DFT results

Within DFT (r2SCAN), orthorhombic ZrRhPdCu (space group Pmmm) (fixed ZrRhPdAu cell) is found to have a ⟨d$_{NN}$⟩ of 2.775 Å and an average distance from the Cu site to its 12 nearest neighbors of 2.849 Å. tetragonal TiPtAuLi (space group I$\bar{4}$m2) (fixed TiPtAuCu cell) was studied in DFT (r2SCAN), where its ⟨d$_{NN}$⟩ equals 2.744 Å and its average distance from the Li site to its 12 nearest neighbors equals 2.755 Å. Ta$_3$AlC$_2$ MAX phase (+1.5% [0001] uniaxial strain, lateral dimensions fixed) was studied in DFT (r2SCAN), where its ⟨d$_{NN}$⟩ equals 2.314 Å, its minimum first-shell distance around Ta equals 2.194 Å and its longest Ta–X distance (X = first-shell neighbor) equals 2.218 Å. tetragonal Cs$_2$GeF$_2$Cl$_4$ (space group I4/mmm) (+3% biaxial strain parallel to (001), zero out-of-plane strain) was studied in DFT (r2SCAN), where its ⟨d$_{NN}$⟩ equals 2.439 Å, its minimum first-shell distance around Ge equals 1.795 Å and its longest Ge–X distance (X = first-shell neighbor) equals 1.795 Å.